DFT results

* HI* dissociation into H* and I* on Cl-precovered, Si-terminated tetragonal WSi2(112) (4.8 Cl/nm²), 1.24 nm² of surface per periodic cell: rev-vdW-DF2 iodine-hydrogen distance in the activated complex (bond being broken) 1.87 Å, modulus of the imaginary harmonic frequency of the transition structure on a rigid slab 549 cm-1, net atomic Bader charges summed over the adsorbate in the transition state -0.14 e, ZPE difference between transition state and initial state -0.08 eV